gaseous CHCHO by ωB97M-V//ωB97X-D3(BJ) (remark: not checked against measurements; a species has a lower, rearranged form) => adiabatic electron affinity (EA_a) 1.76 eV
gaseous VO2, name: vanadium dioxide by B2GP-PLYP-D3(BJ)//ωB97X-D3(BJ) (remark: not checked against measurements) => adiabatic electron affinity (EA_a) 1.76 eV